DFT results

At the r²SCAN level, KLiCu2Te2 (C2/m) shows a formation energy of -0.66 eV per atom.

At the r²SCAN+rVV10 level, In$_{4}$CsBr$_{5}$ (I4/mmm) shows a formation energy of -0.92 eV per atom.

At the r²SCAN level, Co4Rh3 (I4/mmm) shows a formation energy of 0.04 eV per atom.

At the r²SCAN level, Ti2V3Co (R-3m) shows a formation energy of -0.12 eV per atom.

At the r²SCAN level, Al$_{2}$Ba$_{3}$Ge$_{2}$ (C2/m) shows a formation energy of -0.49 eV per atom.

According to r²SCAN+rVV10, Au2SiS3 (Pnnm) has a formation energy of -0.35 eV per atom.

At the r²SCAN+rVV10 level, BaRb$_{6}$Cl$_{8}$ (Fm-3m) shows a formation energy of -2.39 eV per atom.

At the r²SCAN level, Sn$_{2}$InCsF$_{8}$ (P-1) shows a formation energy of -2.64 eV per atom.

At the r²SCAN level, GaNi$_{4}$Ge$_{3}$ (Cm) shows a formation energy of -0.27 eV per atom.

At the r²SCAN level, Ni2Zn11 (I-43m) shows a formation energy of -0.17 eV per atom.

According to r²SCAN, Zn$_{5}$Au$_{3}$Ca$_{2}$ (P-4m2) has a formation energy of -0.41 eV per atom.

At the r²SCAN level, Sn$_{3}$PtPd$_{2}$La$_{3}$ (P-62m) shows a formation energy of -1.03 eV per atom.

According to r²SCAN, NiY$_{2}$Si$_{3}$ (Fmmm) has a formation energy of -0.91 eV per atom.

According to r²SCAN, InCa$_{5}$ (P4/mmm) has a formation energy of -0.20 eV per atom.

According to r²SCAN, ZnFeMn$_{2}$C (P4/mmm) has a formation energy of -0.04 eV per atom.

At the r²SCAN level, AgPdSr$_{2}$N (P4/mmm) shows a formation energy of -0.46 eV per atom.